First-principles data

vdW-DF3-opt1 predicts that ordered ScPt5Sb0.5As0.5 (space group I4/mmm) has a mixing energy relative to ScPt5Sb and ScPt5As in the P4/mmm structure of 12.29 meV per atom.